We ran BEEF-vdW on As2CaCoRu (space group I-4m2) and found that its density of states within about 0.2 eV of the Fermi level is 0.436 states/eV per atom.
When LiSe8 (space group C2/m) is calculated with r2SCAN+D3(BJ), the density of states within about 0.2 eV of the Fermi level is 0.275 states/eV per atom.
We ran r2SCAN+rVV10 on MnNi7 (space group Fm-3m) (biaxial ε_∥ = -0.75%, (001) plane) and found that its density of states within about 0.2 eV of the Fermi level is 0.885 states/eV per atom, its spin polarisation near the Fermi level is -68.70 %, its largest spin moment on one atom is 3.538 μB, its energy relative to the unstrained cell is 0.978 meV/atom and its mean in-plane stress, positive in tension is -2.092 GPa.
When AuCdCs2I (space group P4/nmm) (at a pressure of 6 GPa) is calculated with HSEsol+SOC (remark: doubtful), the density of states within about 0.2 eV of the Fermi level is 0.207 states/eV per atom.
When Ge2MoNbSi2 (space group Amm2) is calculated with DFT (PBEsol), the density of states within about 0.2 eV of the Fermi level is 0.303 states/eV per atom, the shear modulus (Hill average) is 145.9 GPa, the Young's modulus (Hill average) is 345.7 GPa, the Poisson's ratio (Hill average) is 0.185, the longitudinal speed of sound in a polycrystal is 7.146 km/s and the transverse speed of sound in a polycrystal is 4.443 km/s.
We ran HSE06 hybrid DFT on LaPt2ScZn (space group I-4m2) (in the SrScPt2Zn lattice) and found that its density of states within about 0.2 eV of the Fermi level is 0.572 states/eV per atom.
When NiRuTaW (space group Pmmm) is calculated with WC, the density of states within about 0.2 eV of the Fermi level is 0.714 states/eV per atom and the mean Fermi velocity is 4.930 10⁵ m/s.
When Mg2RuGa3 (space group R-3m) (-3% biaxial strain in the (0001) plane, other dimensions held) is calculated with DFT (PBEsol), the density of states within about 0.2 eV of the Fermi level is 0.359 states/eV per atom, the energy relative to the unstrained cell is 21.70 meV/atom and the mean in-plane stress, positive in tension is -7.691 GPa.